With LAK on r2SCAN geometries, we obtain for ZnO:Ti (P6₃mc) with [Ti] = 8.8×10²⁰ cm⁻³ (2.08% of Zn sites) (periodic charge-neutral doping, pristine r2SCAN lattice constants, SOC not included) (remark: not checked against measurements; the Fermi level is uncertain) a penetration of the Fermi level into the conduction band of 1.386 eV.

With ωB97M(2) with measured sublimation enthalpies and rev-vdW-DF2's formation energy of the solid, we obtain for the reaction Rh(C2H4)2Cp(g) + Al(N(CH3)2)3(g) → RhAl(s) + CpH(g) + 2 CH3NCH2(g) + 2 C2H4(g) + HCN(g) + H2(g) + CH4(g) (remark: the same calculation in ωB97M-V missed its lab check) a reaction enthalpy at 298 K of 2.30 eV.

Calculations on the intermediate in the aqueous cleavage of the Si-H bond of SiH(SiH3)2-H (a cluster model of silicon) by water (helped by ethylenediamine) (3 further explicit waters, etchant at 1 mol/L, associative path; at this point: adduct) with B3LYP-D4/C-PCM yield a silicon–hydrogen separation along the bond to the leaving group of 1.497 angstrom, a Si–O bond distance (new bond) of 1.906 angstrom and a ∠(new ligand–central atom–leaving group) of 85 deg.

With ωB97M-V/SMD//B3LYP-D4, we obtain for the aqueous cleavage of the Si-H bond of SiF3-H by OH⁻ (3 further explicit waters, etchant at 1 mol/L, associative path) (remark: this method missed its lab check; no saddle was found, so a constrained structure stands in for it) a G(TS1) − G(separated reactants) for Si–O bond formation with H transfer at 25 °C of 32.2 kJ mol⁻¹.

With r2SCAN ΔSCF on r2SCAN+rVV10 geometries, we obtain for a C atom (in C5CrO5; bonded to Cr, and to 2 Ni and 2 Al of the surface) of reacted Cr(CO)6 (split into C5CrO5 (on Al and Ni) and CO (on Ni)) on clean NiAl(110) slab (surface coverage 1.08 nm⁻²) (remark: not checked against measurements; other products may be lower) a binding-energy shift ΔE_b of the C 1s photoemission peak after adding the work function of the surface without adsorbates, taking C attached to O and Cr in gas-phase Cr(CO)6 as zero of -6.05 eV, an initial-state part of the C 1s shift (relative to C bonded to O and Cr in gaseous Cr(CO)6, after adding the adsorbate-free surface's work function) of -2.19 eV and a final-state (screening) part of the C 1s shift (relative to C bonded to O and Cr in gaseous Cr(CO)6, after adding the adsorbate-free surface's work function) of -3.86 eV.

With rev-vdW-DF2, we obtain for SiH3F/PtSi(011), Si-terminated, axes b < a < c a zero-point energy change on adsorption (ΔZPE) of 0.02 eV, a net charge of the adsorbed species by Bader analysis of -0.04 e, a ΔWF on adsorption, 1.58 nm² per adsorbate of 0.25 eV and an ω_max of the adsorbate (harmonic) of 2170 cm⁻¹.

With binary-encounter-Bethe (BEB) theory on Hartree-Fock orbitals with an ωB97M-V threshold, we obtain for gaseous MoCl2Br2 (name: dibromodichloromolybdenum) (remark: not checked against measurements; Hartree-Fock's electronic state may differ from DFT's) a total electron-impact ionization cross section at 70 eV of 17.4 Å², a total electron-impact ionization cross section at 100 eV of 16.6 Å², a total electron-impact ionization cross section at 200 eV of 12.9 Å², a total electron-impact ionization cross section at 500 eV of 7.42 Å² and a total electron-impact ionization cross section at 1000 eV of 4.46 Å².

Calculations on acetylacetone (enol) adsorbed on bare hexagonal La2O3(0001) (coverage 0.83 × 10¹⁴ cm⁻², molecular state) with rev-vdW-DF2//r2SCAN+rVV10 (remark: at best metastable, as a reacted form is lower in r2SCAN+rVV10) yield an electronic adsorption energy ΔE_ads, exothermic negative of -1.15 eV.

With RPBE + transition-state theory with a kT/h prefactor, we obtain for a Si dangling bond (backed by two Si and one Ge, a centre of the Pb family) near the interface of Si0.75Ge0.25(001)/SiO2 interface with Si0.75Ge0.25 pseudomorphically strained to Si (0.9 Å into the Si0.75Ge0.25 from interface 1, total charge 0, reaction: Si• + NH3 → Si-NH2 + H) (remark: one path at one site in one model; the bonds that change differ from those named; the released atom ends up bonded, not free; may include a change elsewhere in the stack; the products have a lower arrangement; not checked against measurements) a log10 of the reverse-reaction rate per second with zero-point vibrational energy correction, 125 °C of 8.9 and a log10 of the reverse-reaction rate per second with zero-point vibrational energy correction, 400 °C of 10.8.

Calculations on the gas-phase ion-pair formation e⁻ + ZrCpCl → ZrCl⁺ + Cp⁻ + e⁻ with PBE0-D3(BJ)//ωB97X-D3(BJ) (remark: not checked against measurements) yield a thermochemical threshold E_th(0 K) of 9.80 eV.

With r2SCAN+rVV10//rev-vdW-DF2, we obtain for SiF adsorbed on O-precovered Mo(110) with 10.7 O atoms per nm² (simulation cell of 1.12 nm² in the surface plane) (remark: the same calculation in rev-vdW-DF2 missed its lab check on clean surfaces; the layer has a lower arrangement that the search missed) a reaction energy to form it from the gases HF, SiH4 and H2 of -2.14 eV and a ΔE_ads relative to the clean surface (positive = weaker adsorption) of 0.69 eV.

Calculations on the reaction SiF4* → SiF3* + F* on Si-terminated tetragonal MoSi2(112) precovered with 14.5 F per nm² (1.24 nm² cell) with harmonic transition-state theory on rev-vdW-DF2 (remark: this method missed its lab check on clean surfaces' barriers; the surface itself rearranges; the layer rearranges into a lower form than its reference; the layer has a lower arrangement that the search missed; counts from the reactant's rearranged layer; the top may be too high, as its layer is in a higher form than the reactant's; may include a further rebuilding of the surface; only an estimate, as no saddle converged) yield a log10(k_f/s⁻¹) at 200 °C of -24.8, a log10(k_f/s⁻¹) at 300 °C of -18.7 and a log10(k_f/s⁻¹) at 400 °C of -14.3.